Computed values

| crystal | space group | method | bulk modulus [GPa] | measured |
|---|---|---|---|---|
| CaZrO3 | R-3 | GGA-PBEsol | 136 | CaZrO3 (Pnma): bulk modulus 154 GPa |